| Crystal | Space group | Case | Theory | Result |
|---|---|---|---|---|
| HfSn2SiO8 | I-4m2 | neutral Hf vacancy, 48-atom cell, from the pure elements | MACE-MPA-0 (machine-learned potential) | defect formation energy 15.77 eV |
| Cl₃RbSr | #127 | - | mBEEF | cell volume per atom 34.8 Å^3/atom |
| CaBi2F8 | - | (100) film, about 8 Å thick (on the ordered crystal's own axes), with Cl for the outermost F | hybrid DFT (HSE06) | electron affinity 4.45 eV |
| BiCaPd (110) surface | #216 | 7.1-Å-thick slab | MS-PBEl | work function φ 3.51 eV |
| MgPd₈ | #139 | - | PET-OMat-S (machine-learned potential) | ΔHf -0.23 eV per atom |
| Pb₄S₄SeSn (010) surface | #44 | 8.9-Å-thick slab | hybrid DFT (HSE06) | average nearest-neighbour interatomic distance 2.811 Å; distance between the top and bottom atomic planes of the slab 6.035 Å; shortest interatomic distance d_min 2.705 Å |
| LaPdTl | #157 | - | DFT (PBEsol) | density of states N(E) averaged over approximately EF ± 0.4 eV 0.635 states/eV per atom |
| Ge₂HfSi₆Ti₃ | #5 | As(Ge) defect (10-fold site), substituted fraction x = 1/6 | hybrid DFT (HSE06) | density of states N(E) averaged over approximately EF ± 0.4 eV 0.260 states/eV per atom |